Computed values

Within DD-RSH-CAM, an Ag dopant on a Zn site (Ag<sub>Zn</sub>) in SnZn<sub>2</sub>O<sub>4</sub> (space group P4<sub>1</sub>22) (site 4a, first coordination shell 6 × O, average site–O distance 2.13 Å) (remark: this charge state isn't settled) is found to have a shortest Ag–O bond length, q = -1 of 2.28 Å and an Ag off-site displacement, q = -1 of 0.12 Å.
An Ag interstitial (Ag<sub>i</sub>) in ZrHfO<sub>4</sub> (space group P-1) (alloy with an ordered atomic arrangement) was studied in DFT (r2SCAN) (remark: this charge state isn't settled), where its shortest Ag–O bond length, q = -2 equals 2.17 Å.
Within DFT (r2SCAN), an Ag dopant on an Al site (Ag<sub>Al</sub>) in Al<sub>2</sub>MgO<sub>4</sub> spinel (space group Fd-3m) (remark: this charge state isn't settled) is found to have a shortest Ag–O bond length, q = +1 of 2.00 Å and an Ag off-site displacement, q = +1 of 0.01 Å.
Within DFT (r2SCAN), an Ag interstitial (Ag<sub>i</sub>) in cubic Dy<sub>2</sub>O<sub>3</sub> is found to have a shortest Ag–O bond length, q = +3 of 2.23 Å and a shortest Ag–O bond length, q = +2 of 2.23 Å.
An Ag dopant on a Ti site (Ag<sub>Ti</sub>) in rhombohedral TiBaO<sub>3</sub> was studied in DFT (r2SCAN), where its shortest Ag–O bond length, q = -2 equals 2.15 Å, its Ag off-site displacement, q = -2 equals 0.10 Å, its shortest Ag–O bond length, q = -3 equals 2.24 Å and its Ag off-site displacement, q = -3 equals 0.04 Å.
Ag on Ge's site in alpha-quartz GeO2 (space group P3121) was studied in DD-RSH-CAM, where its shortest Ag–O bond length, q = -2 equals 2.03 Å, its Ag off-site displacement, q = -2 equals 0.28 Å, its shortest Ag–O bond length, q = -3 equals 2.23 Å and its Ag off-site displacement, q = -3 equals 0.37 Å.